Simulation summary

Crystal	System	Method	Remark	Log10 of the prefactor of the reaction from the adsorbed state in s⁻¹ (250 °C)	Log10 of the rate constant of the reaction from the adsorbed state in s⁻¹ (250 °C)
bare ruthenium(0001)	reaction [C5H14NSi]* + Hf(NMe2)4 → NMe2* + [C5H14NSi]Hf(NMe2)3* (Hf(NMe2)4 = tetrakis(dimethylamido)hafnium) at a full inhibitor layer of (dimethylamino)trimethylsilane (bound by SiMe3(NMe2) → SiC5H14N* + ½ H2; 1.9 per nm²), A = 1.57 nm², P = 10 Pa	transition-state theory on r2SCAN+rVV10	not checked against measurements; from a constrained structure, not a true saddle; with estimated vibrations	8.6	-9.2